DFT results

| Formula | Symmetry | Case | Method | Remark | Surface energy [J/m2] |
|---|---|---|---|---|---|
| CaSe2O5 | C2/c | (001) surface, 10.7 Å film | MACE-MPA-0 (machine-learned potential) | - | 0.21 |
| tetragonal barium cobalt germanide (BaCoGe) | P4/nmm | (101)-oriented surface, 14.8 Å film | GGA-PBEsol | - | 0.78 |
| monoclinic intermetallic Mg2Pd2In3 | C2/m | (100)-oriented surface, 4.6 Å film | optB88-vdW | doubtful: it includes the strain energy of another functional's geometry | 1.02 |
| Co2AlGe2 | P-3m1 | (0001) surface, 4.7 Å film | DFT-LDA | doubtful: it includes the strain energy of another functional's geometry | 1.26 |